DFT results

Q: What does r2SCAN+U+rVV10 give for double perovskite Sr₂NiUO₆?
A: The abs(Ev↑ − Ev↓) is 0.00 eV and the VB1–VB2 splitting at the VBM is 0.12 eV.

Task: estimate the a calculation of effective masses (r2SCAN on HSE06's structure, without spin-orbit coupling) result for MgZnS2 (P-4m2).
Answer: abs(Ev↑ − Ev↓) 0.00 eV

Q: What does a calculation of effective masses (r2SCAN on HSE06's structure, without spin-orbit coupling) give for AcAlO₃ (Pm3̄m, no. 221)?
A: The abs(Ev↑ − Ev↓) is 0.00 eV.

Q: What does a calculation of effective masses (r2SCAN on HSE06's structure, without spin-orbit coupling) give for chalcopyrite CdSiAs₂ (I4̄2d, no. 122)?
A: The abs(Ev↑ − Ev↓) is 0.00 eV.

Task: estimate the a calculation of effective masses (r2SCAN on HSE06's structure, without spin-orbit coupling) result for BaAg₂SnS₄ (I222, no. 23).
Answer: abs(Ev↑ − Ev↓) 0.00 eV

Task: estimate the a calculation of effective masses (r2SCAN on HSE06's structure, without spin-orbit coupling) result for Bi₂Mg₄O₉ (P3̄c1, no. 165).
Answer: abs(Ev↑ − Ev↓) 0.00 eV